First-principles data

| compound | case | functional | remark | result |
|---|---|---|---|---|
| Ti interstitial near the SiO2/Si(001) interface (model 2) | 1.0 Å into the Si from interface 1, bonded to 3 O + 1 Si at charge +2, bonded to 3 O + 1 Si at charge -1 | HISS | one site in one model; not converged with the cell's size | defect effective U parameter centered on charge state +1 2.63 eV |
| hydroxylated rutile SnO2(110) with 4.7 terminal OH and 4.7 bridging OH per nm² | reaction O-SnCl3* + H2O → O-SnCl2(OH)* + HCl (co-reactant's ligand exchange; following O-H* + SnCl4 → O-SnCl3* + HCl; the grafted Sn is bonded to one O and one OH of the surface), A = 1.29 nm² per surface cell | transition-state theory on r²SCAN+rVV10 | this method missed its lab check on barriers; sensitive to the slab's thickness; the products lie above the transition state | decadic logarithm of the rate per available site in 1/s, from the gas phase over the barrier, at 1 Torr and 100 °C -1.4; decadic logarithm of the rate per available site in 1/s, from the gas phase over the barrier, at 1 Torr and 200 °C -0.7; decadic logarithm of the rate per available site in 1/s, from the gas phase over the barrier, at 1 Torr and 300 °C -0.3; decadic logarithm of the rate per available site in 1/s, from the gas phase over the barrier, at 1 Torr and 400 °C 0.0; log10 k (s⁻¹) for barrier crossing from the adsorbed state, 100 °C 0.3; log10 k (s⁻¹) for barrier crossing from the adsorbed state, 200 °C 3.0 |
| aluminum nitride (AlN) | defect pair of a Zn dopant on an Al site and a Mg dopant on an Al site, charge -1, spin 1/2, about Cs symmetry, nucleus: Mg with 4 N at 2.00 to 2.07 Å, part of the defect, 2.05 Å from the atom with the most spin | hybrid DFT (HSE06) | the isotropic part lacks core polarization | isotropic part of the ²⁵Mg hyperfine tensor 3.75 MHz; anisotropic ²⁵Mg hyperfine coupling constant b (A∥ = a + 2b) -0.95 MHz |
| OH-terminated α-cristobalite SiO2(101) with 4.9 single Si-OH groups per nm² | band of the antisymmetric Si-O stretch of O bonded to two Si (one mode per cell) at the reacting site after the step O-H* + SiMe3(NMe2) → O-SiMe3* + HNMe2, in-plane cell area of 1.6 nm² | rev-vdW-DF2 | such values missed their lab check in r2SCAN+rVV10; the product may have lower forms | harmonic vibrational frequency 1046 cm-1 |